crystal  symmetry  case  theory  remark  calculated band gap [eV]  measured
InHfSb  P4/nmm  -  DFT (PBEsol)  -  0.00  -
2H-ScCuO2  P63/mmc  -  HSE12  -  4.11  ScCuO2 (phase not stated): band gap 3.5 eV
LiNbOsPb  #216  -  HSE06 hybrid DFT  -  1.03  -
ordered Cs₀.₅Na₀.₅LiSe  #99  -  HSE06 hybrid DFT  -  2.83  -
ordered AlP₀.₅Sb₀.₅  #160  external pressure of 2 GPa  GW (G0W0@r2SCAN)  -  0.91  -
Rh₃Sn  #194  -  r2SCAN meta-GGA  -  0.00  -
PbCd3TeSSe2  Cm  on the lattice of PbZn3TeSSe2  HSEsol  doubtful: a control may not isolate what it is meant to, or may not be quite as described  1.92  -
LaScCu₂O₂Te₂  #99  with the lattice vectors of LaYCu₂O₂Te₂  HSE06 hybrid DFT  -  0.93  -
ordered CaTe₀.₂Se₀.₈  #71  -  HSE06 hybrid DFT  -  2.61  -
Co₂HfSi₂  #139  -1.5% biaxial strain parallel to (100)  r2SCAN meta-GGA  -  0.00  -
Sr₂MnSnO₆  #87  -1.2% biaxial strain parallel to (001)  HSE06 hybrid DFT  -  2.27  -
InAgAs2  P2/m  -  r2SCAN+SOC  -  0.00  -